Calculated properties

α-quartz SiO2 (P3221), N on O's site next to interstitial H, net spin 1 μB at charge -1 and 0 μB at charge -2, in a metastable form at charge -2 by DD-r2SCAN (remark: one charge is never the lowest (negative U); the pair isn't bound at some charges; one vibration describes it poorly; such barriers missed their lab check, and real ones can be far lower) => classical e⁻ capture barrier (CCD curve crossing, q_initial = -1) 0.52 eV
SiClOC(CH₃)(CHC(CH₃)(O))(ads) → SiOC(CH₃)(CHC(CH₃)(O))(ads) + Cl(ads) on CoSi₂(110) (Co/Si-terminated) by optB88-vdW//rev-vdW-DF2 (remark: the same calculation in rev-vdW-DF2 missed its lab check) => ETS − EIS, with the adsorbed reactant as initial state 0.79 eV